PBEsol run on GaAl3N4 in P-4m2, at 10 GPa finished: softest optical mode frequency at q = 0 (negative if unstable) = 183.8 cm^-1, average high-frequency dielectric constant = 4.789, polarization-averaged long-wavelength refractive index = 2.188, refractive index difference ne − no = 0.001